[r²SCAN] Fe2Pd6B in Fm-3m, #225: density = 10.06 g/cm³, energy above competing phases = 34 meV/atom, cohesive energy = 4.63 eV/atom, states at Fermi level = 0.29 per eV per atom